First-principles data

r2SCAN+rVV10 run on aminated monoclinic HfO2(001) (3.8 bridging NH2/nm², 3.8 bridging OH/nm²) after adsorption of 1.9 HF/nm², 1.05 nm² slab cell (remark: a rebuilt layer, which a real surface needn't reach; from a provisional projection; the starting surface has a lower form) finished: mean H-N ICOHP (added H bonded to 1 N) = -8.95 eV, mean H-N bond order ICOBI (added H bonded to 1 N) = 0.84
r2SCAN+rVV10 run on AlN(10-10), with one NH2 on each top Al and one H on each top N, after adsorbing 8.6 HF per nm², 0.93 nm² slab cell (remark: a rebuilt layer, which a real surface needn't reach; from a provisional projection) finished: mean H-N ICOHP (added H bonded to 1 N) = -8.88 eV, mean H-N bond order ICOBI (added H bonded to 1 N) = 0.85
r2SCAN+rVV10 run on β-Si3N4(0001) with 6.0 NH2 and 6.0 NH per nm², after adsorbing 2.7 HF per nm², 1.50 nm² cell (remark: from a provisional projection) finished: mean H-N ICOHP (added H bonded to 1 N) = -8.78 eV, mean H-N bond order ICOBI (added H bonded to 1 N) = 0.86